First-principles data

Crystal, System, Functional, Remark, Result
RuCl₂(CO)₃(ads) → RuCl(CO)₃(ads) + Cl(ads) on RuAl(110) with mixed Al/Ru termination, -, optB88-vdW//rev-vdW-DF2, "the same calculation in rev-vdW-DF2 missed its lab check; the barrier may be too low, as DFT didn't follow the whole path; it probably has a faster way to split", energy barrier for the surface reaction from the adsorbed initial state 0.14 eV; saddle-point energy with respect to the gaseous reactant -4.52 eV
cyclo[C(CH₂)CHCHCHCH]* → cyclo[C(CH₂)CCHCHCH]* + H* on the Si-terminated ZrSi₂(021) surface (axes c < a < b), -, RPBE//rev-vdW-DF2, -, energy barrier for the surface reaction from the adsorbed initial state 0.80 eV; saddle-point energy with respect to the gaseous reactant -0.26 eV
"H elimination from the cod ligand, Cu(hfac)(cod)* → Cu(cyclo[CCH₂CH₂CHCHCH₂CH₂CH])(hfac)* + H*, on Al-terminated θ-CuAl₂(001) at a CH₃ precoverage of 3.8 nm⁻²", "1.83 nm² cell, cod: 1,5-cyclooctadiene, hfac: hexafluoroacetylacetonate", rev-vdW-DF2, "this method missed its lab check on clean surfaces' barriers; the surface itself rearranges; a bond is so stretched that an adsorbate may be little more than its pieces; an adsorbed state may be short-lived; it may split as it lands; the search may have missed a lower arrangement of the layer; the barrier may be too low, as DFT didn't follow the whole path", energy barrier for the surface reaction from the adsorbed initial state 1.33 eV
reaction Rh(C2H4)2(Cp)* → Rh(C2H4)(Cp)* + C2H4* on Rh(211) precovered with 1.7 (Cp) per nm², surface cell area 1.78 nm², r²SCAN+rVV10//rev-vdW-DF2, "the same calculation in rev-vdW-DF2 missed its lab check on clean surfaces' barriers; the layer rearranges into a higher form than its reference, and a lower one may exist; an adsorbate's ring lies on the surface, and has nearly left its metal; an adsorbed state may be short-lived; the search may have missed a lower arrangement of the layer; the slab's lower magnetic state isn't used", energy barrier for the surface reaction from the adsorbed initial state 0.01 eV